According to ωB97X-D3(BJ), the pre-reaction complex of the gas-phase oxidative addition IrCl3 + CH3OH → IrH(CH3O)Cl3 (triplet) has an interatomic distance R(O-H) for the bond cleaved during the reaction of 0.97 Å, a MBO of the O–H bond that breaks in the reaction of 0.92, an iridium–oxygen distance for the bond that the reaction forms of 2.08 Å, an Ir–O Mayer BO (bond made in the reaction) of 0.42, an iridium–hydrogen distance for the bond that the reaction forms of 2.54 Å and an Ir–H Mayer BO (bond made in the reaction) of 0.00. At the ωB97X-D3(BJ) level, the gas-phase oxidative addition NbHCp2 + CH3OH → NbH2(CH3O)Cp2 (remark: the path may end in a higher isomer of the product) shows a separation in the product of the oxygen and hydrogen atoms whose bond was cleaved of 3.42 Å, a Mayer bond index for the cleaved O-H bond in the product of 0.00, a newly formed Nb–O bond distance in the product of 2.03 Å, a Mayer bond order of the new Nb-O bond in the product of 0.82, a newly formed Nb–H bond distance in the product of 1.70 Å and a Mayer bond order of the new Nb-H bond in the product of 0.83. At the ωB97X-D3(BJ) level, the transition state for gas-phase oxidative addition of H2O to RhCl3 to give RhH(OH)Cl3 (triplet path) shows a breaking O–H bond length of 1.68 Å, a MBO of the breaking O–H bond of 0.17, a length of the forming Rh–O bond of 1.95 Å, a Mayer bond order of the forming Rh-O bond of 0.83, a length of the forming Rh–H bond of 1.53 Å and a Mayer bond order of the forming Rh-H bond of 0.74.